{"compound": "amorphous In-Ga-Zn oxide (In:Ga:Zn = 2:1:2)", "system": "O atom (neighbours Ga at 1.95 Å (which has 5 O), Zn at 2.08 Å (4 O), In at 2.15 Å (4 O), In at 2.46 Å (6 O); 2.68 Å from the defect) at an O vacancy (charge +1; the missing O was bonded to 1 In, 1 Ga and 1 Zn; nearest metals Ga at 1.7 Å, Zn at 2.0 Å, In at 2.1 Å, In at 3.3 Å and Zn at 3.4 Å)", "method": "LAK on r2SCAN geometries", "remark": "not checked against measurements; a learned potential made the glass; the structure isn't a minimum in HSE06; this form is never the stable one in HSE06", "one-third of the trace of the ¹⁷O hyperfine tensor [MHz]": -56.0, "oxygen-17 principal hyperfine parameter A of smallest magnitude [MHz]": -40.8, "¹⁷O hyperfine coupling A_yy (intermediate-magnitude principal value) [MHz]": -41.3, "principal ¹⁷O hyperfine coupling constant of largest magnitude [MHz]": -85.9}
{"compound": "a-In-Zn-O (cation ratio In:Zn = 1:1)", "system": "O atom (neighbours Zn at 1.89 Å (which has 4 O), Zn at 1.90 Å (4 O), In at 2.04 Å (4 O); 3.15 Å from the defect) at an O vacancy (charge +1; the missing O was bonded to 1 In and 3 Zn; nearest metals In at 1.8 Å, Zn at 1.9 Å, Zn at 2.2 Å, Zn at 2.6 Å and Zn at 3.3 Å)", "method": "DFT-r2SCAN", "remark": "not checked against measurements; a learned potential made the glass; it may ionize in a larger cell; this form is never the stable one in HSE06", "one-third of the trace of the ¹⁷O hyperfine tensor [MHz]": -30.1, "oxygen-17 principal hyperfine parameter A of smallest magnitude [MHz]": -20.9, "¹⁷O hyperfine coupling A_yy (intermediate-magnitude principal value) [MHz]": -21.1, "principal ¹⁷O hyperfine coupling constant of largest magnitude [MHz]": -48.4}
{"compound": "a-In-Zn-O (cation ratio In:Zn = 1:5)", "system": "O atom (neighbours Zn at 2.02 Å (which has 4 O), Zn at 2.11 Å (3 O), In at 2.21 Å (5 O), In at 2.29 Å (5 O); 2.33 Å from the defect) at an O vacancy (charge +1; the missing O was bonded to 1 In and 3 Zn; nearest metals Zn at 1.7 Å, Zn at 2.3 Å, Zn at 2.4 Å, In at 2.6 Å and Zn at 3.3 Å)", "method": "LAK on r2SCAN geometries", "remark": "not checked against measurements; a learned potential made the glass; this form is never the stable one in HSE06", "one-third of the trace of the ¹⁷O hyperfine tensor [MHz]": -87.0, "oxygen-17 principal hyperfine parameter A of smallest magnitude [MHz]": -71.0, "¹⁷O hyperfine coupling A_yy (intermediate-magnitude principal value) [MHz]": -72.0, "principal ¹⁷O hyperfine coupling constant of largest magnitude [MHz]": -118}
{"compound": "a-InGaZnO (In:Ga:Zn = 3:1:1)", "system": "O atom (neighbours Zn at 1.98 Å (which has 4 O), In at 2.11 Å (5 O), In at 2.18 Å (6 O), Zn at 2.29 Å (5 O); 2.94 Å from the defect) at an O vacancy (charge +1; the missing O was bonded to 3 In; nearest metals In at 2.0 Å, In at 2.1 Å, In at 2.3 Å, In at 3.3 Å and Ga at 3.6 Å)", "method": "LAK on r2SCAN geometries", "remark": "not checked against measurements; a learned potential made the glass; it may ionize in a larger cell; this form is never the stable one in HSE06", "one-third of the trace of the ¹⁷O hyperfine tensor [MHz]": -67.1, "oxygen-17 principal hyperfine parameter A of smallest magnitude [MHz]": -59.2, "¹⁷O hyperfine coupling A_yy (intermediate-magnitude principal value) [MHz]": -59.4, "principal ¹⁷O hyperfine coupling constant of largest magnitude [MHz]": -82.8}
{"compound": "a-InGaZnO (In:Ga:Zn = 5:1:6)", "system": "O atom (neighbours Zn at 1.86 Å (which has 4 O), Zn at 1.89 Å (4 O), In at 2.05 Å (3 O); 3.53 Å from the defect) at an O vacancy (charge +1; the missing O was bonded to 2 In and 2 Zn; nearest metals In at 2.0 Å, Zn at 2.1 Å, In at 2.2 Å, Zn at 2.6 Å and Ga at 3.6 Å)", "method": "LAK on r2SCAN geometries", "remark": "not checked against measurements; a learned potential made the glass; this form is never the stable one in HSE06", "one-third of the trace of the ¹⁷O hyperfine tensor [MHz]": -23.4, "oxygen-17 principal hyperfine parameter A of smallest magnitude [MHz]": -13.8, "¹⁷O hyperfine coupling A_yy (intermediate-magnitude principal value) [MHz]": -13.9, "principal ¹⁷O hyperfine coupling constant of largest magnitude [MHz]": -42.4}
{"compound": "amorphous In-Ga oxide (In:Ga = 3:1)", "system": "O atom (neighbours In at 2.13 Å (which has 6 O), In at 2.17 Å (5 O), In at 2.19 Å (5 O), In at 2.27 Å (6 O); 3.29 Å from the defect) at an O vacancy holding one H (charge 0; as H on metal; the missing O was bonded to 4 In; nearest metals In at 1.9 Å, In at 2.0 Å, In at 2.4 Å, In at 3.8 Å and In at 3.8 Å)", "method": "DFT-r2SCAN", "remark": "not checked against measurements; a learned potential made the glass; it may ionize in a larger cell; this form is never the stable one in HSE06", "one-third of the trace of the ¹⁷O hyperfine tensor [MHz]": -48.3, "oxygen-17 principal hyperfine parameter A of smallest magnitude [MHz]": -41.6, "¹⁷O hyperfine coupling A_yy (intermediate-magnitude principal value) [MHz]": -41.8, "principal ¹⁷O hyperfine coupling constant of largest magnitude [MHz]": -61.5}
{"compound": "a-InGaZnO (In:Ga:Zn = 2:1:1)", "system": "O atom (neighbours Zn at 1.95 Å (which has 4 O), In at 2.27 Å (4 O), In at 2.30 Å (6 O), In at 2.35 Å (6 O); 3.31 Å from the defect) at an O vacancy (charge +1; the missing O was bonded to 2 In and 1 Ga; nearest metals In at 2.0 Å, In at 2.1 Å, Ga at 2.8 Å, Zn at 3.7 Å and Ga at 3.8 Å)", "method": "HSE06 on r2SCAN geometries", "remark": "not checked against measurements; a learned potential made the glass; this form is never the stable one in HSE06", "one-third of the trace of the ¹⁷O hyperfine tensor [MHz]": -40.6, "oxygen-17 principal hyperfine parameter A of smallest magnitude [MHz]": -30.5, "¹⁷O hyperfine coupling A_yy (intermediate-magnitude principal value) [MHz]": -30.6, "principal ¹⁷O hyperfine coupling constant of largest magnitude [MHz]": -60.7}
{"compound": "a-InGaZnO (In:Ga:Zn = 4:2:3)", "system": "O atom (neighbours Ga at 1.85 Å (which has 3 O), Zn at 2.03 Å (5 O), Zn at 2.07 Å (4 O), Zn at 2.22 Å (5 O); 3.2 Å from the defect) at an O vacancy (charge +1; the missing O was bonded to 1 In, 1 Ga and 2 Zn; nearest metals Ga at 1.9 Å, Zn at 2.2 Å, Zn at 2.2 Å, In at 2.9 Å and Ga at 3.2 Å)", "method": "DFT-r2SCAN", "remark": "not checked against measurements; a learned potential made the glass; this form is never the stable one in HSE06", "one-third of the trace of the ¹⁷O hyperfine tensor [MHz]": -35.2, "oxygen-17 principal hyperfine parameter A of smallest magnitude [MHz]": -19.3, "¹⁷O hyperfine coupling A_yy (intermediate-magnitude principal value) [MHz]": -19.5, "principal ¹⁷O hyperfine coupling constant of largest magnitude [MHz]": -66.9}
{"compound": "a-Ga-Zn-O (cation ratio Ga:Zn = 5:1)", "system": "O atom (neighbours Ga at 1.88 Å (which has 4 O), Ga at 1.92 Å (3 O), Ga at 1.92 Å (5 O); 2.74 Å from the defect) at an O vacancy (charge +1; the missing O was bonded to 2 Ga and 1 Zn; nearest metals Ga at 1.6 Å, Zn at 2.0 Å, Ga at 2.5 Å, Ga at 2.8 Å and Ga at 3.2 Å)", "method": "HSE06 on r2SCAN geometries", "remark": "not checked against measurements; a learned potential made the glass; this form is never the stable one in HSE06", "one-third of the trace of the ¹⁷O hyperfine tensor [MHz]": -75.3, "oxygen-17 principal hyperfine parameter A of smallest magnitude [MHz]": -64.4, "¹⁷O hyperfine coupling A_yy (intermediate-magnitude principal value) [MHz]": -65.0, "principal ¹⁷O hyperfine coupling constant of largest magnitude [MHz]": -96.5}
{"compound": "a-InGaZnO (In:Ga:Zn = 1:3:2)", "system": "O atom (neighbours Ga at 1.86 Å (which has 3 O), Ga at 1.88 Å (4 O), In at 2.23 Å (5 O); 3.09 Å from the defect) at an O vacancy (charge +1; the missing O was bonded to 1 In, 1 Ga and 1 Zn; nearest metals Ga at 1.7 Å, Zn at 2.0 Å, In at 2.5 Å, Ga at 3.1 Å and In at 3.4 Å)", "method": "LAK on r2SCAN geometries", "remark": "not checked against measurements; a learned potential made the glass; this form is never the stable one in HSE06", "one-third of the trace of the ¹⁷O hyperfine tensor [MHz]": -53.1, "oxygen-17 principal hyperfine parameter A of smallest magnitude [MHz]": -38.9, "¹⁷O hyperfine coupling A_yy (intermediate-magnitude principal value) [MHz]": -39.4, "principal ¹⁷O hyperfine coupling constant of largest magnitude [MHz]": -81.0}
{"compound": "InGaZnO₄ (amorphous)", "system": "O atom (neighbours Zn at 1.95 Å (which has 4 O), In at 2.18 Å (5 O), In at 2.21 Å (4 O), In at 2.26 Å (5 O); 3.16 Å from the defect) at an O vacancy (charge +1; the missing O was bonded to 2 In and 1 Zn; nearest metals In at 1.9 Å, In at 2.2 Å, Zn at 2.5 Å, Ga at 3.4 Å and Ga at 3.6 Å)", "method": "HSE06 on r2SCAN geometries", "remark": "not checked against measurements; a learned potential made the glass; this form is never the stable one in HSE06", "one-third of the trace of the ¹⁷O hyperfine tensor [MHz]": -35.9, "oxygen-17 principal hyperfine parameter A of smallest magnitude [MHz]": -28.7, "¹⁷O hyperfine coupling A_yy (intermediate-magnitude principal value) [MHz]": -28.9, "principal ¹⁷O hyperfine coupling constant of largest magnitude [MHz]": -50.0}
{"compound": "a-InGaZnO (In:Ga:Zn = 1:3:6)", "system": "O atom (neighbours Zn at 1.94 Å (which has 3 O), Zn at 1.97 Å (4 O), Zn at 2.00 Å (4 O), Zn at 2.12 Å (5 O); 3.02 Å from the defect) at an O vacancy (charge +1; the missing O was bonded to 1 In, 1 Ga and 2 Zn; nearest metals Zn at 1.8 Å, Zn at 1.9 Å, Ga at 2.3 Å, In at 2.5 Å and Zn at 2.8 Å)", "method": "HSE06 on r2SCAN geometries", "remark": "not checked against measurements; a learned potential made the glass; this form is never the stable one in HSE06", "one-third of the trace of the ¹⁷O hyperfine tensor [MHz]": -47.7, "oxygen-17 principal hyperfine parameter A of smallest magnitude [MHz]": -38.0, "¹⁷O hyperfine coupling A_yy (intermediate-magnitude principal value) [MHz]": -38.1, "principal ¹⁷O hyperfine coupling constant of largest magnitude [MHz]": -66.8}